First-principles data

1. β-Si3N4(0001) with 6.0 NH2 and 6.0 NH per nm², reaction N-H* + Ta(OEt)5 → N-Ta(OEt)4* + EtOH (first ligand exchange), 1.50 nm² cell: RPBE//r²SCAN+rVV10 (remark: r2SCAN+rVV10 missed its lab check on barriers) activation energy Ea measured from the adsorbed state 0.71 eV, barrier height measured from the separated reactants 1.51 eV, reverse energy barrier from the product state before desorption 0.21 eV, overall energy barrier including desorption (largest rise from any state to a subsequent one) 1.51 eV